Q: What does HSE give for the point defect Sn<sub>Hf</sub> in monoclinic hafnium oxide [P2<sub>1</sub>/c] (overall spin moment 1 μB when the defect charge is -1, 0 μB when it is -2) (remark: one charge is never the lowest (negative U); such barriers missed their lab check, and real ones can be far lower)?
A: The classical electron trapping barrier from configuration-coordinate potential energy curves, defect charge -1 before capture is 0.02 eV and the non-radiative electron-capture barrier by Marcus theory, starting from charge state -1 is 0.01 eV.